Calculated properties

- orthorhombic Ni3Ta (Pmmn, no. 59): r2SCAN elastic constant (C44) 92.8 GPa, elastic constant (C55) 76.7 GPa, elastic constant (C66) 57.1 GPa
- C12H36GaI3O6S6 (R-3): r2SCAN+rVV10 nearest neighbours (H–C) 1.09 Å, nearest neighbours (O–S) 1.55 Å, nearest neighbours (Ga–O) 1.98 Å, nearest neighbours (H–I) 2.81 Å
- rhombohedral Ag5Cl8Na3 (R-3m, no. 166): r2SCAN distance to the next valence band 0.00 eV
- triclinic AlHTe (P1, no. 1): r2SCAN+rVV10 band centre from the valence band top (filled shells, Te 5p) -2.40 eV